Calculated properties

CCa2LaP in P4mm, at 6 GPa
functional: GGA-PBEsol
density of states within about 0.2 eV of the Fermi level: 0.349 states/eV per atom

GeHf2Si4Ti in Pm, -1.2% [010] uniaxial strain
functional: GGA-PBE
density of states within about 0.2 eV of the Fermi level: 0.442 states/eV per atom
energy relative to the unstrained cell: 1.172 meV/atom
uniaxial stress, positive in tension: -1.871 GPa

NiS in P4/nmm, at 2 GPa
functional: LAK
density of states within about 0.2 eV of the Fermi level: 0.983 states/eV per atom
mean Fermi velocity: 3.567 10⁵ m/s

MoNbTe4 in P-6m2, -4.5% [11-20] uniaxial strain
functional: rVV10
density of states within about 0.2 eV of the Fermi level: 0.580 states/eV per atom
energy relative to the unstrained cell: 14.64 meV/atom
uniaxial stress, positive in tension: -3.514 GPa

As2Fe2LiZn in P4mm, -1% [001] uniaxial strain
functional: GGA-PBE
density of states within about 0.2 eV of the Fermi level: 0.512 states/eV per atom
energy relative to the unstrained cell: 0.597 meV/atom
uniaxial stress, positive in tension: -1.558 GPa

ZrTiTa2Si2 in Amm2, at 3 GPa
functional: r²SCAN
density of states within about 0.2 eV of the Fermi level: 0.740 states/eV per atom

ReSe3TeW in P3m1, at 6 GPa
functional: LDA
density of states within about 0.2 eV of the Fermi level: 0.571 states/eV per atom

FeHfO6Sr2 in Fm-3m
functional: LAK
density of states within about 0.2 eV of the Fermi level: 0.364 states/eV per atom
spin polarisation near the Fermi level: -100 %
largest spin moment on one atom: 1.755 μB

CN2Nb2Ta in I4mm, fixed Nb2VCN2 cell
functional: r²SCAN
density of states within about 0.2 eV of the Fermi level: 0.407 states/eV per atom

InLiO in P4/mmm
functional: WC
density of states within about 0.2 eV of the Fermi level: 0.156 states/eV per atom
mean Fermi velocity: 7.682 10⁵ m/s

VPtSe4 in C2/m, -1.2% biaxial strain in the (100) plane
functional: PBE+D3(BJ)
density of states within about 0.2 eV of the Fermi level: 0.403 states/eV per atom
spin polarisation near the Fermi level: 59.13 %
largest spin moment on one atom: 1.284 μB
energy relative to the unstrained cell: 2.360 meV/atom
mean in-plane stress, positive in tension: -1.529 GPa

ClKPTi in R3m
functional: LDA
remark: doubtful
density of states within about 0.2 eV of the Fermi level: 0.596 states/eV per atom
spin polarisation near the Fermi level: 58.06 %

V2W3Zr in Cmmm, fixed TaV2W3 cell
functional: GGA-PBEsol
density of states within about 0.2 eV of the Fermi level: 0.918 states/eV per atom

IrPd3 in Pm-3m
functional: GGA-PBE
density of states within about 0.2 eV of the Fermi level: 1.476 states/eV per atom
shear modulus (Hill average): 84.18 GPa
Young's modulus (Hill average): 223.0 GPa
elastic constant C11: 285.9 GPa
elastic constant C12: 175.3 GPa
elastic constant C44: 111.6 GPa

ordered W0.5Mo0.5 in Pmm2, -2.4% [010] uniaxial strain
functional: rev-vdW-DF2
density of states within about 0.2 eV of the Fermi level: 0.540 states/eV per atom

C3MoTaW in R3
functional: r²SCAN
density of states within about 0.2 eV of the Fermi level: 0.423 states/eV per atom

In2La2LiZn in P-6m2
functional: GGA-PBE
density of states within about 0.2 eV of the Fermi level: 1.121 states/eV per atom

ordered Hf0.5Ti0.5Se2 in R-3m, at 6 GPa
functional: LDA
density of states within about 0.2 eV of the Fermi level: 0.557 states/eV per atom

Ta2Ti in Fd-3m
functional: AM05
density of states within about 0.2 eV of the Fermi level: 2.209 states/eV per atom
spin polarisation near the Fermi level: -11.42 %
largest spin moment on one atom: 0.263 μB

C2TiV in R-3m, +1.12% [1-100]/[0001] shear strain
functional: GGA-PBE
density of states within about 0.2 eV of the Fermi level: 0.425 states/eV per atom
mean Fermi velocity: 4.017 10⁵ m/s
energy relative to the unstrained cell: 0.784 meV/atom
shear stress: 2.387 GPa

Ag3Ru7 in P-6m2
functional: LDA
density of states within about 0.2 eV of the Fermi level: 0.661 states/eV per atom

MoN in P6_3/mmc
functional: GGA-PBEsol
density of states within about 0.2 eV of the Fermi level: 0.382 states/eV per atom
energy relative to the P63mc structure: 10.58 meV/atom

Au3Bi2 in P-3m1
functional: GGA-PBEsol
density of states within about 0.2 eV of the Fermi level: 0.494 states/eV per atom

CN4Ti5 in R-3m, -2% biaxial strain parallel to (0001)
functional: GGA-PBEsol
density of states within about 0.2 eV of the Fermi level: 0.366 states/eV per atom
energy relative to the unstrained cell: 14.66 meV/atom
mean in-plane stress, positive in tension: -12.62 GPa

CoNiCu2 in P4mm
functional: vdW-DF-C09
density of states within about 0.2 eV of the Fermi level: 0.721 states/eV per atom
spin polarisation near the Fermi level: -52.67 %
largest spin moment on one atom: 1.518 μB

Bi2CdGe in P-4m2
functional: LAK
density of states within about 0.2 eV of the Fermi level: 0.422 states/eV per atom

ordered Hf0.5Zr0.5N in P4/mmm
functional: WC
density of states within about 0.2 eV of the Fermi level: 0.308 states/eV per atom
mean Fermi velocity: 10.15 10⁵ m/s

N2TiW in R-3m
functional: LDA
density of states within about 0.2 eV of the Fermi level: 0.525 states/eV per atom
mean Fermi velocity: 6.041 10⁵ m/s

O6RuSnSr2 in I4/m, +2.4% [100] uniaxial strain, lateral dimensions fixed
functional: GGA-PBE
remark: not the ground state
density of states within about 0.2 eV of the Fermi level: 0.336 states/eV per atom
spin polarisation near the Fermi level: -98.99 %
largest spin moment on one atom: 1.423 μB
energy relative to the unstrained cell: 3.967 meV/atom
uniaxial stress, positive in tension: 4.775 GPa

Au7Cu3 in C2, +3% biaxial strain parallel to (100), zero out-of-plane strain
functional: PBE+D3(BJ)
remark: doubtful: the k-mesh, or the interpolation on it, may be too coarse
density of states within about 0.2 eV of the Fermi level: 0.344 states/eV per atom

B2Co2FeNi in Cm, +1.2% [010]/[100] shear strain
functional: GGA-PBEsol
density of states within about 0.2 eV of the Fermi level: 1.046 states/eV per atom
spin polarisation near the Fermi level: -45.51 %
largest spin moment on one atom: 1.807 μB
energy relative to the unstrained cell: 0.421 meV/atom
shear stress: 1.333 GPa

NbO4W in P-6m2
functional: r2SCAN+D3(BJ)
density of states within about 0.2 eV of the Fermi level: 0.424 states/eV per atom